First-principles data

PET-OMAD-S (machine-learned potential) predicts that stannite ZnCu2SiTe4 (+0.75% [110] uniaxial strain) (remark: without LO-TO splitting) has a maximum zone-center phonon frequency (no LO-TO splitting) of 340 cm^-1.
HSE06 predicts that WSnO5 (space group Cm) has a computed lowest direct bandgap of 2.505 eV.
r2SCAN predicts that BeGeAs2 (space group I-42d) has a C33 of 136.9 GPa, a C44 of 70.19 GPa, a ν_VRH of 0.199, a polycrystalline longitudinal sound velocity of 5.647 km s⁻¹, a transverse elastic wave velocity in the polycrystal of 3.460 km s⁻¹ and a Debye temperature from elastic constants of 420.2 K.
r2SCAN predicts that Cu2RhMg (space group P4/mmm) has a cell parameter a of 3.698 Å, a length of lattice vector c of 3.868 Å, a ρ_calc of 7.982 g/cm³ and a ⟨dNN⟩ of 2.615 Å.
PBEsol predicts that Al3P2As (space group P3m1) has a wavenumber of the lowest-lying optical phonon at the Brillouin zone centre (negative if imaginary) of 74.25 cm^-1, a relative permittivity εr (electronic contribution, averaged over directions) of 8.708, a Tr(κL)/3 at room temperature of 45.62 W m-1 K-1, a κL perpendicular to c at room temperature of 51.59 W m-1 K-1, a lattice thermal conductivity parallel to c (300 K) of 33.70 W m-1 K-1 and a κl,avg (300 K, no isotope scattering) of 45.62 W m-1 K-1.
PET-OMat-S (machine-learned potential) predicts that Rb2K2SSe (space group P4mm) (remark: without LO-TO splitting) has a maximum zone-center phonon frequency (no LO-TO splitting) of 186 cm^-1.
r2SCAN gives AlBN2 (space group R3m) (at 3 GPa) an average volume per atom of 8 A^3/atom.
HSE06 gives CaSrNBr (space group R-3m) an average volume per atom of 22 A^3/atom.
HSE06 predicts that GaMnV (space group I4mm) (-1.5% [001] uniaxial strain) (remark: without LO-TO splitting) has a maximum zone-center phonon frequency (no LO-TO splitting) of 401 cm^-1.
WC predicts that HgZnCd2Te4 (space group Pmm2) (remark: doubtful: it includes the strain energy of another functional's geometry) has a HgZn3Te4–HgCd3Te4 mixing energy (Pmm2 endmembers as reference) of 4.551 meV per atom.
DD-r2SCANH predicts that KCl2 (space group C2/m) has a computed VBM–CBM gap of 5.3 eV.
LDA+SOC predicts that RhYS (space group F-43m) has a computed VBM–CBM gap of 0.0 eV.